According to PET-OMat-S (machine-learned potential), LiNbO3-type ZnSnO3 (+0.75% isotropic strain within the (11-20) plane) has a total energy per atom referenced to zero strain of 1.086 meV atom⁻¹ and a mean in-plane stress σ_∥ (positive = tensile) of 1.938 GPa.
According to MACE-MPA-0 (machine-learned potential), trigonal Sn9Si7 (space group P3m1) (-1.5% isotropic strain within the (0001) plane) has a total energy per atom referenced to zero strain of 3.436 meV atom⁻¹ and a mean in-plane stress σ_∥ (positive = tensile) of -1.285 GPa.
According to MACE-MPA-0 (machine-learned potential), hexagonal Zr2SiC (space group P63/mmc) (-0.5% isotropic strain within the (0001) plane) has a total energy per atom referenced to zero strain of 0.735 meV atom⁻¹ and a mean in-plane stress σ_∥ (positive = tensile) of -1.461 GPa.
According to HSE06, L12 Pd3Sn (space group Pm-3m) (-1% isotropic strain within the (001) plane) has a total energy per atom referenced to zero strain of 0.492 meV atom⁻¹ and a mean in-plane stress σ_∥ (positive = tensile) of -1.522 GPa.
According to CHGNet 0.3.0 (machine-learned potential), NaBa3Ta2O9 (space group P-3m1) (+3.6% shear strain between [1-100] and [11-20]) has a total energy per atom referenced to zero strain of 2.450 meV atom⁻¹ and a τ_shear of 1.436 GPa.
According to EAM (force field), hexagonal TaWMo2Co12 (space group P-6m2) (+2% biaxial strain parallel to (0001), zero out-of-plane strain) has a total energy per atom referenced to zero strain of 12.21 meV atom⁻¹ and a mean in-plane stress σ_∥ (positive = tensile) of 7.644 GPa.
According to PBEsol, tetragonal CrPd3 (space group I4/mmm) (-1.6% isotropic strain within the (001) plane) has a total energy per atom referenced to zero strain of 4.930 meV atom⁻¹ and a mean in-plane stress σ_∥ (positive = tensile) of -3.779 GPa.
At the MACE-MPA-0 (machine-learned potential) level, hexagonal Ti2PtAl3 (space group P63/mmc) (+1% isotropic strain within the (0001) plane) shows a total energy per atom referenced to zero strain of 1.868 meV atom⁻¹ and a mean in-plane stress σ_∥ (positive = tensile) of 1.868 GPa.
At the PET-OMAD-S (machine-learned potential) level, hexagonal Hf3Ti3CoSeS (space group P-6) (+1.6% isotropic strain within the (0001) plane) shows a total energy per atom referenced to zero strain of 4.934 meV atom⁻¹ and a mean in-plane stress σ_∥ (positive = tensile) of 3.196 GPa.
At the HSE06 level, orthorhombic CdHg4Se3STe (space group C2221) (+2% isotropic strain within the (010) plane) shows a total energy per atom referenced to zero strain of 3.266 meV atom⁻¹ and a mean in-plane stress σ_∥ (positive = tensile) of 0.898 GPa.
At the MACE-MPA-0 (machine-learned potential) level, rhombohedral IrPtGe2Si2 (space group R-3m) (-1.2% isotropic strain within the (0001) plane) shows a total energy per atom referenced to zero strain of 2.322 meV atom⁻¹ and a mean in-plane stress σ_∥ (positive = tensile) of -1.812 GPa.
According to LDA, rhombohedral Sn2Te3 (space group R-3m) (+3% isotropic strain within the (0001) plane) (remark: doubtful) has a total energy per atom referenced to zero strain of 7.059 meV atom⁻¹.
At the PET-MAD-S 1.6 (machine-learned potential) level, rhombohedral Ag4CuCl5 (space group R3m) (+2.4% biaxial strain parallel to (0001), zero out-of-plane strain) shows a total energy per atom referenced to zero strain of 5.120 meV atom⁻¹ and a mean in-plane stress σ_∥ (positive = tensile) of 1.326 GPa.
According to OFR2, A15 Nb3Si (space group Pm-3n) (-2.25% biaxial strain in the (001) plane) (remark: doubtful) has a total energy per atom referenced to zero strain of 18.25 meV atom⁻¹.
At the PET-OMat-S+D3(BJ) (machine-learned potential) level, trigonal Li2Ti7Nb6O30 (space group P3) (ε_[1-100] = -1.5%, uniaxial) shows a total energy per atom referenced to zero strain of 1.094 meV atom⁻¹ and a uniaxial stress σ (positive in tension) of -2.071 GPa.
At the vdW-DF3-opt1 level, tetragonal BeCaO2 (space group I-42d) (+1.5% isotropic strain within the (001) plane) shows a total energy per atom referenced to zero strain of 3.567 meV atom⁻¹ and a mean in-plane stress σ_∥ (positive = tensile) of 3.953 GPa.
At the MACE-MPA-0 (machine-learned potential) level, tetragonal HfFe2B2 (space group I4/mmm) (+1.5% biaxial strain parallel to (001), zero out-of-plane strain) shows a total energy per atom referenced to zero strain of 6.699 meV atom⁻¹ and a mean in-plane stress σ_∥ (positive = tensile) of 6.617 GPa.
According to r2SCAN, tetragonal SrPtCuGa2 (space group P4/nmm) (+1.5% isotropic strain within the (001) plane) has a total energy per atom referenced to zero strain of 1.864 meV atom⁻¹ and a mean in-plane stress σ_∥ (positive = tensile) of 1.037 GPa.
At the r2SCAN+D3(BJ) level, rhombohedral Bi3SbSeTe5 (space group R3m) (+2% isotropic strain within the (0001) plane) shows a total energy per atom referenced to zero strain of 5.759 meV atom⁻¹ and a mean in-plane stress σ_∥ (positive = tensile) of 1.358 GPa.
At the PBEsol level, V3W5 (space group Im-3m) (-2.4% uniaxial strain along [111]) (remark: doubtful) shows a total energy per atom referenced to zero strain of 8.815 meV atom⁻¹.
According to PET-OMAD-S (machine-learned potential), orthorhombic Mg2Pt4B (space group Cmmm) (-1% isotropic strain within the (001) plane) has a total energy per atom referenced to zero strain of 3.243 meV atom⁻¹ and a mean in-plane stress σ_∥ (positive = tensile) of -3.604 GPa.
According to LDA, monoclinic NaTiSe4 (space group P21/c) (+1% isotropic strain within the (010) plane) has a total energy per atom referenced to zero strain of 0.930 meV atom⁻¹ and a mean in-plane stress σ_∥ (positive = tensile) of 0.642 GPa.
According to r2SCAN, InAlP2 (space group P-4m2) (+2% uniaxial strain along [001]) has a total energy per atom referenced to zero strain of 2.161 meV atom⁻¹ and a uniaxial stress σ (positive in tension) of 1.554 GPa.
According to r2SCAN+D4+SOC, hexagonal Fr2ZnCdAs2 (space group P-6m2) (+1.5% isotropic strain within the (0001) plane) has a total energy per atom referenced to zero strain of 4.454 meV atom⁻¹ and a mean in-plane stress σ_∥ (positive = tensile) of 1.371 GPa.